Calculated properties

| Compound | Functional | Result |
|---|---|---|
| a Σ11(113) grain boundary in Cu with O for its roomy atom and its tight atom taken out, in a 3-fold cell | LDA (CP2K, on a learned potential's structure) | specific resistance 0.538 fΩ m² |
| O/W(110) (13.7 L O2 at 350 K) | kinetic Monte Carlo on r2SCAN (VASP) | oxygen coverage 0.30 ML |
| sample 3 of the contact of amorphous Ti0.50(Si,Ge)0.50 on Si0.5Ge0.5 with Ge replaced by B at plane 4, site 3 (3 Ge and 1 Si neighbours) | r2SCAN (VASP, unrelaxed) | segregation energy from the bulk -0.16 eV; shift of the electron barrier 0.622 eV |
| O/Ir(111) system at an applied strain of +4.5% | the mean of r2SCAN and BEEF-vdW | O adsorption energy at 1/4 ML -2.06 eV; change in work function at 1/4 ML -0.03 eV; upright O vibration at 1/4 ML 397 cm⁻¹; energy of swapping the top two layers under oxygen 0.00 eV/atom |
| O adsorbed on monolayer Mo on W(110) after exposure to 1000 L of O2 at 250 K | kinetic Monte Carlo on r2SCAN (VASP) | oxygen coverage 1 ML |
| form II of the molybdenum Σ = 19 (116) grain boundary with sulfur occupying interstice 2 | DFT-r2SCAN | segregation energy per defect -2.69 eV; boundary energy 0.81 J/m²; excess volume 0.564 Å; specific resistance 1.112 fΩ m² |
| O-doped Ru (10-15) GB (interstitial site 1) | r2SCAN (VASP, on a learned potential's structure, cutoff ev: 450, mesh ang: 32, semicore: True) | segregation energy per defect -2.29 eV |
| H3Si–NH2 bond insertion by AlCl | MP2 (Psi4, basis: jun-cc-pV(Q+d)Z) | insertion barrier 59.77 kJ/mol |
| -1.3%-strained Al/Ru/Os(0001) surface (one Al layer) with adsorbed oxygen | the mean of r2SCAN and BEEF-vdW | O adsorption energy from 1/2 to 1 ML -4.54 eV; energy of swapping the top two layers under oxygen 1.4 eV/atom |
| O2 on the oxygen-precovered (0001) surface of osmium (1/4 monolayer O) | r2SCAN (VASP, free layers: 2, k points: 12, layers: 4) | O2 dissociation barrier 0.00 eV; O2 dissociative adsorption energy -4.24 eV; work function before O2 arrives 5.33 eV |
| Cu Σ5(100) twist GB containing a vacancy at the expanded site | r2SCAN (our DFT code, on a learned potential's structure, grain ang: 14, mesh ang: 67, relaxed ang: 9) | segregation energy per defect -0.702 eV; boundary energy 1.065 J/m² |
| Ir Σ5(210) grain boundary with substitutional Cl at the tight site | r2SCAN (our DFT code, on a learned potential's structure, mesh ang: 32) | segregation energy per defect -1.17 eV |
| P-for-Si substitution at plane 4, site 7 (4-fold coordinated by Si) in wide sample 5 of the a-Ti0.50Si0.50-on-Si contact | r2SCAN (VASP, unrelaxed, cells: 2) | segregation energy from the bulk -0.42 eV; shift of the electron barrier -0.497 eV |
| Cu Σ3(111) GB + C_i (site 1, 2× cell) | DFT-r2SCAN | excess volume 0.538 Å; specific resistance 0.617 fΩ m² |
| wide sample 4 of the Si/amorphous Ti0.50Si0.50 junction with Si replaced by S at site 1 of the film (coordination shell of 2 Ti and 4 Si) | HSE06+SOC | segregation energy from the bulk -3.43 eV; shift of the electron barrier 0.085 eV |
| substitutional S on Ge site 2 (2 Ni and 3 Ge neighbors) in the film of the amorphous Ni0.50Ge0.50/Ge contact (sample 3) | r2SCAN (VASP, relaxed, k points: 4) | segregation energy from the bulk -1.89 eV; shift of the electron barrier -0.101 eV; volume added by the dopant -6.34 Å³ |
| O adsorbed on monolayer Rh on Os/Pd(111) | the mean of r2SCAN and BEEF-vdW | O adsorption energy at 1/4 ML -1.93 eV; O adsorption energy from 1/4 to 1/2 ML -1.39 eV; energy of swapping the top two layers under oxygen -0.11 eV/atom |
| C for Si in the film (site 11, with 7 Ti and 2 Si as neighbours) at a contact of amorphous Ti0.50Si0.50 on Si, sample 7 | DFT-r2SCAN | volume added by the dopant -1.07 Å³; energy left once the dopant is taken out 0.0073 eV; volume change left once the dopant is taken out, in size 2.7 Å³ |
| Si/amorphous Ti0.50Si0.50 interface (sample 13) with Se in place of Si at site 2 of layer 1 (neighboring atoms: 2 Ti and 3 Si) | r2SCAN (our DFT code, on VASP's structure) | segregation energy from the bulk -1.48 eV; shift of the electron barrier -0.160 eV |
| Sb for Si in plane 1 (site 1, with 2 Pt and 2 Si as neighbours) at a contact of amorphous Pt0.50Si0.50 on Si, sample 2 | HSE06+SOC | segregation energy from the bulk -1.01 eV; shift of the electron barrier -0.158 eV |
| As for Si in plane 1 (site 1, with 2 Pt and 2 Si as neighbours) at a contact of amorphous Pt0.50Si0.50 on Si, sample 2 | HSE06+SOC | segregation energy from the bulk -0.88 eV; shift of the electron barrier -0.133 eV |
| the insertion of SiHF into H3Si-SnH3 | ωB97M-V (PySCF, def2-TZVPD) | insertion barrier 8.97 kJ/mol |
| B migration along Si¹⁺–O–Si⁴⁺ at the Si(110)/SiO2 interface (model A, crossing 34, Si–O–Si angle 164°) under +0.7% strain | HSE06 (VASP, on relaxed structures, repeats: 2x1x1) | migration barrier 1.09 eV |
| Si(001)/SiO2 interface (model A) with Si hopping via O-Si⁴⁺-O around site 16 (θ(Si-O-Si) = 140°, 162°) | r2SCAN (VASP, on a learned potential's structure) | migration barrier 2.43 eV |
| AlCl + H3Si–Cl insertion reaction | r2SCAN (PySCF) | reaction energy -154.09 kJ/mol |
| substitutional P on Si site 1 (4 Si neighbors) in layer 2 of the a-Ti0.50(Si,Ge)0.50/Si0.5Ge0.5 contact (sample 3) | r2SCAN (our DFT code, on VASP's structure) | segregation energy from the bulk -0.94 eV; shift of the electron barrier -0.215 eV |
| a Σ9(114) grain boundary in Cu with S in hole 1 and O for its roomy atom | r2SCAN (CP2K, on a learned potential's structure, mesh ang: 28, transmission mesh ang: 130) | specific resistance 0.985 fΩ m² |
| Σ13(320) grain boundary in Mo (second structure) with C at interstitial site 1 | DFT-r2SCAN | segregation energy per defect -2.30 eV; excess volume 0.378 Å |
| Al substituting for Ge in an amorphous Ti0.50(Si,Ge)0.50 contact film on Si0.5Ge0.5 (sample 3, site 13, 8 Ti and 1 Si neighbors) | HSE06+SOC | segregation energy from the bulk -0.17 eV; shift of the electron barrier -0.015 eV |
| oxygen on Ag_ML/Au(111) | the mean of r2SCAN and BEEF-vdW | O adsorption energy at 1/4 ML -0.45 eV; O adsorption energy from 1/4 to 1/2 ML 0.54 eV; O adsorption energy from 1/2 to 1 ML 1.53 eV; change in work function at 1/4 ML 1.14 eV; upright O vibration at 1/4 ML 378 cm⁻¹; energy of swapping the top two layers under oxygen 0.026 eV/atom |
| As migration along O–Si⁴⁺–O at the Si(111)/SiO2 interface (model A, site 14, Si–O–Si angles 139° and 118°) | r2SCAN (CP2K, on a learned potential's structure, repeats: 2x2x1, spin orbit: False) | formation energy relative to the atom in crystalline Si 3.71 eV |
| GB in Ru with boundary plane (11-21) | r2SCAN (our DFT code, on a learned potential's structure, mesh ang: 32) | boundary energy 1.03 J/m² |